First-principles data

With PBEsol ΔSCF on r²SCAN geometries, we obtain for an O atom (bonded to 1 Si at 1.75 Å and 3 Hf at 2.17 to 2.35 Å; bonded to the added Si; 4.1 Å into the monoclinic HfO2(010) from the electrode's outer plane) at Si on Hf's site (3.2 Å into the monoclinic HfO2(010) from the electrode's outer plane) in a stack of m-HfO2(010) clad between Pt(111) electrode layers (remark: atoms' shifts narrowly missed their lab check; one small model of the interface; atoms move off their sites; the oxide's binding energies are probably too high) an O 1s BE (vs. EF, calibrated to one measured line) of 531.44 eV.

Calculations on the reaction CH2CCH* → CHCCH* + H* on Mo/Si-terminated tetragonal MoSi2(110) with harmonic transition-state theory on RPBE//rev-vdW-DF2 yield a decadic logarithm of the forward rate coefficient in s⁻¹ at 200 °C of 4.9, a decadic logarithm of the forward rate coefficient in s⁻¹ at 300 °C of 6.3, a decadic logarithm of the forward rate coefficient in s⁻¹ at 400 °C of 7.3 and a log10(k_rev/s⁻¹) at 300 °C, per site at unit coverages of 7.9.

Calculations on an N atom (bonded to 2 C and Si, and to Mo of the surface; one of 2 alike) of intact adsorbed SiH2(NEt2)2 on bare Mo(110) (coverage 0.65 per nm²) with RPBE ΔSCF on r²SCAN+rVV10 geometries (remark: not checked against measurements; at best metastable, as a reacted form is lower) yield a core-level N 1s binding-energy shift (relative to N bonded to 2 C and Si in gaseous SiH2(NEt2)2, after adding the adsorbate-free surface's work function) of -0.24 eV.

With r²SCAN+rVV10 on rev-vdW-DF2 geometries, we obtain for an ordered monolayer of the phosphonic acid C4H11O3P (R-PO(OH)2 → RPO3H* + H*, R = butyl, H* on a surface anion) on bare rutile SnO2(110) (remark: this kind of calculation missed its lab check; sensitive to the slab's thickness; at one density or more, not every molecule is bonded to the surface; at one density or more, protons moved, so the layer isn't quite the equation's product; at one density or more, a proton has passed between the heads, so the equation gives their average form) a grafting density giving the lowest per-molecule energy (of 2.33, 3.11 and 4.66) of 2.33 molecules/nm².

With r²SCAN+rVV10 on r²SCAN geometries, we obtain for the recoil ejection of HfCl from the surface of hydroxylated monoclinic HfO2(001), with 7.6 bridging OH per nm², then modified (OH replaced by Cl: 0.9 per nm²) (HfCl kicked as a unit along the outward surface normal, shared ligands included, bound by 5 Hf-O and 1 Cl-Hf bonds, Hf 1.80 Å below the topmost atom, 1.06 nm² supercell, T = 0 K) (remark: not checked against measurements) an unrelaxed binding energy of HfCl (cost of removal as a neutral unit, all atoms fixed) of 20.57 eV.

With rev-vdW-DF2, we obtain for CoCl(ads) on (Co,Si)-terminated CoSi(100) with Cl preadsorbed at 8.5 nm⁻² (in-plane cell area 1.17 nm²) (remark: this method missed its lab check on clean surfaces; the surface itself rearranges; the layer rearranges into a higher form than its reference, and a lower one may exist; an adsorbed state may be short-lived) a ΔEf (vs. Co(s), HCl(g), H2(g)) of 0.86 eV and a ΔΔE_ads vs. clean surface (positive = weaker binding) of 1.69 eV.

Calculations on the gas-phase ion-pair formation e⁻ + SbH2(SMe) → SbH2⁻ + SMe⁺ (rearranged) + e⁻ with B2GP-PLYP-D3(BJ)//ωB97X-D3(BJ) (remark: not checked against measurements) yield a thermochemical threshold Eth(0 K) of 9.00 eV.

With r2SCAN, we obtain for an O atom (bonded to 3 Ga; 2.48 Å from the defect) at an O vacancy holding two H (charge 0; as two H on metals; the missing O was bonded to 1 In and 2 Ga; nearest metals Ga at 1.6 Å, Ga at 2.1 Å, In at 2.4 Å, Ga at 3.2 Å and Ga at 3.6 Å) in amorphous InGaO_x (In/Ga = 1/5) (remark: such values missed their lab check; a learned potential made the glass) a ¹⁷O quadrupole coupling constant (C_Q) of 5.53 MHz and an asymmetry ηQ of the quadrupole coupling tensor of 0.34.

With HSE06, we obtain for the (Si_Ge–Ga_Ge) defect complex in rutile germanium dioxide (P42/mnm, tetragonal) (charge +1, spin 1, about Cs symmetry, nucleus: O with 3 Ge at 1.89 to 1.90 Å, 2.64 Å from the atom with the most spin, mean of 2 alike) a smallest-magnitude principal value of the ¹⁷O hyperfine tensor of 0.61 MHz, a principal component of A(¹⁷O) with the second-largest magnitude of 0.88 MHz, a principal component of A(¹⁷O) with the largest absolute value of -7.56 MHz and a core correction A1c to the ¹⁷O Fermi-contact hyperfine coupling of 2.15 MHz.

With RPBE on r²SCAN geometries, we obtain for a Sb_N center in ditantalum nitride (Ta2N) (P-31m, trigonal) (lowest-energy inequivalent site) (remark: not checked against measurements) a dissolution energy of Sb with bulk Sb and N2 as reference states of 9.20 eV.

Calculations on an ordered monolayer of the thiol C12H23F3S (R-SH → RS* + ½ H2, R = 12,12,12-trifluorododecyl) on bare Ag(111) (3.97 molecules per nm², 2 per cell) with r²SCAN+rVV10 on rev-vdW-DF2 geometries (remark: this kind of calculation missed its lab check; without the metal adatoms that real thiolates bind; such changes were mostly too negative) yield a work function difference (coated minus uncoated) of 0.49 eV.

With PBEsol, we obtain for adsorbed atomic N on the (111) surface of Rh (Fm-3m) (unreconstructed, with the B step (close-packed, with a triangular microfacet), on the vicinal (332) surface with terraces 12.3 Å wide, one N per 8.0 Å of step, with N at the step, in an hcp hollow, bonded to 1 Rh of the step's edge and 2 Rh of the terrace) (remark: not checked against measurements) a ΔE vs. lowest-energy terrace site of 0.10 eV.

With r²SCAN-D4//ωB97X-D3(BJ), we obtain for the gas-phase proton-transfer reaction Pt(CH3O)(CH3)(CO)2 + CH3OH → Pt(CH3O)2(CO)2 + CH4 (remark: the same calculation in ωB97M-V missed its lab check on transition metals' reaction enthalpies) a 298 K reaction enthalpy of -18.7 kJ mol⁻¹.

Calculations on a Mo atom (in a molecule with no bond to the surface; bonded to 4 N) of intact adsorbed Mo(NtBu)2(NMe2)2 on β-Si3N4(0001) with 6.0 NH2 and 6.0 NH per nm² (coverage 0.67 per nm²) with r²SCAN on r²SCAN+rVV10 geometries yield an initial-state Bader charge of Mo (no core hole) of 2.21 e, a Bader charge of Mo with the core hole (hole charge included) of 1.85 e and an adsorbate Bader electron gain in the core-hole state (overstates charge transfer) of 0.06.

Calculations on Er-substituted Pbca HfO2 (antipolar orthorhombic), Er/(all cations) = 6.25%, compensating O vacancy site fraction = 1.56% (on a (001) polar-phase template at 0% epitaxial strain, in its own energetically favored orientation, one Hf30Er2O63 quasirandom configuration) with HSE06 on r²SCAN+rVV10 geometries (remark: not checked against measurements; 4f levels left out) yield a theoretical E_gap (counting any defect levels) of 5.52 eV.

With r²SCAN ΔSCF on r²SCAN+rVV10 geometries, we obtain for a Si atom (in ClH2Si; bonded to 2 H and Cl, and to O of the surface) of reacted SiH2Cl2 (split into ClH2Si (on O) and Cl (on Zn)) on hydroxylated wurtzite ZnO(0001), with 5.6 bridging OH per nm² (coverage 0.92 per nm²) (remark: not checked against measurements; the slab has an unscreened polarization field; other products may be lower) a Si 2p3/2 core-level shift (CLS) referenced to Si with 2 H and 2 Cl neighbors in the free SiH2Cl2 molecule of -3.85 eV, an initial-state term of the Si 2p3/2 BE shift against Si with bonds to 2 H and 2 Cl in SiH2Cl2 vapour of -2.63 eV and a final-state term of ΔEB(Si 2p3/2) relative to Si coordinated to 2 H and 2 Cl in gaseous SiH2Cl2 of -1.22 eV.